DFT results

Rb3SbS3 [P2_13] by r²SCAN+rVV10 => energy above hull 0.0 meV/atom, cohesive energy 3.24 eV/atom, density 3.38 g/cm³, formation energy with spin-orbit coupling -1.163 eV/atom
Fe15Rh intermetallic [Pm-3m] by DFT (r2SCAN) => electrons per atom (filled shells, Fe 3d) 6.7, band centre from the Fermi level (filled shells, Fe 3d) -2.38 eV, electrons per atom (filled shells, Rh 4d) 8.4, band centre from the Fermi level (filled shells, Rh 4d) -3.11 eV